Crystal & Symmetry & Case & Functional & Remark & Result \\
\hline
Sr$_2$CoNbO$_6$ & Fm-3m & neutral strontium vacancy ($\mathrm{V_{Sr}}$), 40-atom supercell, elemental reference states & mBEEF & doubtful: it includes the strain energy of another functional's geometry & formation energy 12.69 eV \\
monoclinic lanthanum zinc iridium oxide La2ZnIrO6(010) surface & No. 14 & slab thickness = 11.5 Å & vdW-DF-C09 & doubtful: it includes the strain energy of another functional's geometry & E$_{surf}$ 1.71 J m⁻² \\